Calculated properties

Within r2SCAN molecular dynamics, the recoil ejection of SiHCl2 from the surface of hydrogen-terminated silicon (110) surface (one H per topmost atom) after uptake of 1.6 HCl per square nanometer (T = 0 K, supercell area 1.25 nm², one trajectory following a 4.212 eV outward normal recoil of the whole SiHCl2 species, with its Si atom 1.09 Å deeper than the topmost atom and 1 Si–Si bond to the surface) is found to have a force pulling the SiHCl2 back (at 18.39 fs) of 1.82 eV/Å, a force pulling the SiHCl2 back (at 40.39 fs) of 2.01 eV/Å, a force pulling the SiHCl2 back (at 64.59 fs) of 1.91 eV/Å, a force pulling the SiHCl2 back (at 97.59 fs) of 1.67 eV/Å and a force pulling the SiHCl2 back (at 156.99 fs) of 0.31 eV/Å.